Calculated properties

crystal  lab value  method  a-axis lattice constant [Å]  c [Å]
ilmenite CoO3Ti  a = 5.066, c = 13.918 Å (ilmenite type, 298 K, X-ray diffraction)  LAK  5.098  14.005